crystal  space group  system  theory  result
MnIrCoSn intermetallic  F-43m, cubic  under uniaxial strain of +2% in the [110] direction, other dimensions fixed  PBEsol+DMFT  maximum dynamically screened moment of a d shell in the paramagnetic state 3.735 Bohr magnetons; max. instantaneous d moment 3.863 Bohr magnetons
NiSbSn  R-3m, rhombohedral  biaxial ε∥ = -1%, (0001) plane  PBEsol+DMFT  maximum dynamically screened moment of a d shell in the paramagnetic state 0.048 Bohr magnetons; max. instantaneous d moment 0.960 Bohr magnetons; m*/m_band 1.140